bare (110) face of molybdenum, reaction GaMe3 → C3H8Ga* + H* (by C-H scission; GaMe3 = trimethylgallium), A = 1.12 nm² per cell | RPBE//r²SCAN+rVV10 (remark: r2SCAN+rVV10 missed its lab check on barriers) | saddle-point energy relative to the isolated reactants: 0.26 eV
bare (0001) face of ruthenium, reaction Hf(OtBu)4 → C16H35HfO4* + H* (by C-H scission; Hf(OtBu)4 = tetrakis(tert-butoxo)hafnium) at a full inhibitor layer of butanal (bound by butanal → C4H7O* + ½ H2; 3.8 per nm²), A = 1.57 nm² per cell | optB88-vdW//r²SCAN+rVV10 (remark: not checked against measurements; the inhibitors move aside, over an unknown barrier) | saddle-point energy relative to the isolated reactants: 0.48 eV | barrier height measured from the adsorbed state: 1.86 eV | E_TS(inhibited) − E_TS(uninhibited), each at its best site: 2.19 eV | E(adsorbed products) − E(separated reactants): 0.39 eV
methyl-functionalized amorphous SiO2 (model of SiOCH) with 2.8 Si-CH3/nm² and 1.4 OH/nm², reaction O-H* + Ru(EtCp)(dmpd) → O-Ru(EtCp)* + Hdmpd (Ru(EtCp)(dmpd) = (2,4-dimethylpentadienyl)(ethylcyclopentadienyl)ruthenium) at a full inhibitor layer of acetic acid (bound by AcOH + OH* → C2H3O2* + H2O; 0.7 per nm²), A = 1.45 nm² per cell | rev-vdW-DF2//r²SCAN+rVV10 (remark: not checked against measurements; one patch of a glass that a learned potential made; the slab may have a lower form; the top may be a constrained point on the way into the layer) | saddle-point energy relative to the isolated reactants: 1.01 eV | barrier height measured from the adsorbed state: 1.63 eV | E_TS(inhibited) − E_TS(uninhibited), each at its best site: 0.52 eV
amorphous TiO2 with 4.1 OH/nm², reaction O-H* + Hf(NMe2)4 → O-Hf(NMe2)3* + HNMe2 (Hf(NMe2)4 = tetrakis(dimethylamido)hafnium) at a full inhibitor layer of (dimethylamino)trimethylsilane (bound by SiMe3(NMe2) + H* → SiC3H9* + C2H7N; 3.4 per nm²), less one molecule per cell,, A = 1.46 nm² per cell | r²SCAN+rVV10 (remark: not checked against measurements; one patch of a glass that a learned potential made) | saddle-point energy relative to the isolated reactants: -0.94 eV | barrier height measured from the adsorbed state: 0.01 eV | E_TS(inhibited) − E_TS(uninhibited), each at its best site: 1.24 eV | E(adsorbed products) − E(separated reactants): -2.15 eV | reaction energy between isolated reactants and isolated products: -1.40 eV
amorphous carbon-doped silicon oxide (SiCOH) with a methyl/Si molar ratio of two thirds (represented by Si27C18O45H54), reaction Si-CH3 + CH3OH → Si-OCH3 + CH4 of one molecule with one Si-CH3 bond, single site chosen for a low-energy transition state: bond length 1.83 Å, Si under attack with 3 O and 1 C neighbors, departing C with 3 H and 1 Si neighbors and angles to the bond of 111°, 111° and 111° | r²SCAN+rVV10 (remark: barely checked against measurements; the glass is a bond-switching model; probably about 0.2 eV too low, to judge by coupled cluster on molecules) | E_TS (vs. free gas + empty glass): 1.45 eV | E_act with respect to the molecule's most favorable state next to the bond: 2.02 eV
Cu2O(100) surface bearing 5.6 bridging OH groups per nm², representing the native oxide of copper, reaction [C4H9S]* + MoCl5 → Cl* + [C4H9S]MoCl4 at a full inhibitor layer of butanethiol (bound by BuSH + OH* → C4H9S* + H2O; 5.6 per nm²), less one molecule per cell,, A = 1.43 nm² per cell | rev-vdW-DF2//r²SCAN+rVV10 (remark: not checked against measurements; from a constrained structure, not a true saddle; the products lie above the transition state) | saddle-point energy relative to the isolated reactants: 0.38 eV
bare (110) face of tungsten, reaction Mo(NtBu)2(NMe2)2 → Mo(NtBu)(NMe2)2* + NtBu* (Mo(NtBu)2(NMe2)2 = bis(tert-butylimido)bis(dimethylamido)molybdenum) at a full inhibitor layer of butanal (bound by butanal → C4H7O* + ½ H2; 4.0 per nm²), less one molecule per cell,, A = 1.48 nm² per cell | rev-vdW-DF2//r²SCAN+rVV10 (remark: not checked against measurements; an unconfirmed saddle; its electronic state is in doubt) | saddle-point energy relative to the isolated reactants: 1.63 eV | barrier height measured from the adsorbed state: 2.50 eV | E_TS(inhibited) − E_TS(uninhibited), each at its best site: 6.08 eV
bare (111) face of copper, reaction Ru(EtCp)2 → Ru(EtCp)* + EtCp* (Ru(EtCp)2 = bis(ethylcyclopentadienyl)ruthenium) at a full inhibitor layer of iodoethane (bound by EtI → C2H5* + I*; 2.7 per nm²), less one molecule per cell,, A = 1.48 nm² per cell | optB88-vdW//r²SCAN+rVV10 (remark: not checked against measurements; an unconfirmed saddle; the inhibitors move aside, over an unknown barrier) | saddle-point energy relative to the isolated reactants: 1.18 eV | barrier height measured from the adsorbed state: 2.42 eV | E_TS(inhibited) − E_TS(uninhibited), each at its best site: 1.41 eV
amorphous Al2O3 with 7.2 OH/nm², reaction [C2H5S]* + MoO2Cl2 → Cl* + [C2H5S]MoO2Cl at a full inhibitor layer of ethanethiol (bound by EtSH + OH* → C2H5S* + H2O; 4.5 per nm²), A = 1.11 nm² per cell | HSE06-D3(BJ)//r²SCAN+rVV10 (remark: not checked against measurements; one patch of a glass that a learned potential made; the slab has a lower form) | saddle-point energy relative to the isolated reactants: -0.61 eV | barrier height measured from the adsorbed state: 0.52 eV | E(adsorbed products) − E(separated reactants): -1.28 eV | reaction energy between isolated reactants and isolated products: -0.18 eV
TiN (100), bare, reaction [C4H9S]* + Mo(NtBu)2(NMe2)2 → NMe2* + [C4H9S]Mo(NtBu)2(NMe2) (Mo(NtBu)2(NMe2)2 = bis(tert-butylimido)bis(dimethylamido)molybdenum) at a full inhibitor layer of butanethiol (bound by BuSH → C4H9S* + ½ H2; 5.6 per nm²), less one molecule per cell,, A = 1.78 nm² per cell | optB88-vdW//r²SCAN+rVV10 (remark: not checked against measurements; from a constrained structure, not a true saddle; the reference layer relaxed to a lower form) | saddle-point energy relative to the isolated reactants: 5.11 eV
otherwise H-covered 4H-SiC(0001), reaction NH3(g) → NH2* + H* (dissociative adsorption) at two neighbouring top atoms (bare Si and bare Si), 0.98 nm² cell | HSE06-D3(BJ)//r²SCAN+rVV10 (remark: r2SCAN+rVV10 missed its lab check on barriers; a spin crossing wasn't calculated; its electronic state is in doubt) | energy of the transition state above the separated reactants: -1.79 eV
amorphous HfO2 with 6.7 OH/nm², reaction HfCl4 → HfCl3* + Cl* at a full inhibitor layer of ethanol (bound by EtOH + OH* → C2H5O* + H2O; 5.9 per nm²), less one molecule per cell,, A = 1.19 nm² per cell | r²SCAN+rVV10 (remark: not checked against measurements; one patch of a glass that a learned potential made; the top may be a constrained point on the way into the layer) | saddle-point energy relative to the isolated reactants: -0.99 eV | E_TS(inhibited) − E_TS(uninhibited), each at its best site: 1.28 eV
borophosphosilicate glass with a 3:2:14 molar ratio of boron to phosphorus to silicon (model composition Si28B6P4O75), reaction P=O + H2O → P(OH)-OH of one molecule with one P=O bond, min. found across such bonds | r²SCAN+rVV10 (remark: barely checked against measurements; the glass is a bond-switching model; probably about 0.2 eV too low, to judge by coupled cluster on molecules; a higher saddle may lie on the way) | E_TS (vs. free gas + empty glass): 0.33 eV
β-Si3N4(0001) substrate with reactive-site densities of 6.0 NH2/nm² and 6.0 NH/nm², reaction N-H* + HfCl4 → N-HfCl3* + HCl (first ligand exchange), A = 1.50 nm² per surface cell | rev-vdW-DF2//r²SCAN+rVV10 (remark: r2SCAN+rVV10 missed its lab check on barriers; a lower path may exist) | energy of the transition state above the separated reactants: -0.20 eV | reverse activation energy from an intermediate: 0.73 eV
amorphous Hf2Si2O5N2 network, reaction Si-N + H2O → Si-OH + H-N of one molecule with one Si-N bond, mean of representative bonds, n = 3 | PBE0-D3(BJ) on r²SCAN+rVV10 geometries (remark: barely checked against measurements; a learned potential made the glass; probably about 0.2 eV too low, to judge by coupled cluster on molecules; the search is unsure in glasses with a metal; many such bonds gave no path; at some sites the attacked bond doesn't fully break; at some sites a higher saddle may lie on the way) | E_TS (vs. free gas + empty glass): 1.68 eV
bare C54-TiSi2(001), reaction HfCl4 → HfCl4* (between the inhibitors) at a full inhibitor layer of bis(dimethylamino)dimethylsilane (bound by SiMe2(NMe2)2 → SiC4H12N* + C2H6N*; 1.3 per nm²), 1.57 nm² cell | r²SCAN+rVV10 (remark: not checked against measurements; the slab has a lower form; the top may be a constrained point on the way into the layer) | saddle-point energy relative to the isolated reactants: -0.39 eV | barrier height measured from the adsorbed state: 0.07 eV